Computed values

1. monoclinic ZrO2, vacancy-hydrogen pair (V_{Zr}–H_{i}), net charge -3 e: DFT-r2SCAN Bader charge on a single Zr atom at 3.0 Å from the defect centre 2.63 e, Bader charge on a single O atom at 3.1 Å from the defect centre -1.28 e, Bader charge on a single Zr atom at 3.1 Å from the defect centre 2.65 e, Bader charge on a single Zr atom at 3.4 Å from the defect centre 2.65 e, mean QTAIM charge q(O) of 2 atoms 3.4 Å from the centre of the defect -1.33 e, mean QTAIM charge q(Zr) of 2 atoms 3.5 Å from the centre of the defect 2.64 e
2. HfZrO4 (Pc), vacancy of Zr, polar orthorhombic phase, Hf and Zr in alternate (001) planes, charge -4, atom: Zr with 7 O at 1.92 to 2.31 Å, 3.7 Å from the defect: DFT-r2SCAN net Bader charge on Zr in the ground state 2.62 e, defect-induced change in the Bader charge on zirconium -0.05 e